Simulation summary

Task: estimate the DFT-r2SCAN result for Hf₃TaC₄ in R3̄m, no. 166.
Answer: cell volume per atom 12.1 Å^3/atom

Task: estimate the DFT-r2SCAN result for Ca₂Sb₂O₅ in P2₁/m, no. 11.
Answer: crystal density 4.57 g/cm3, E_compound − E_competing phases 88 meV/atom and cohesive energy (E_coh) 4.84 eV per atom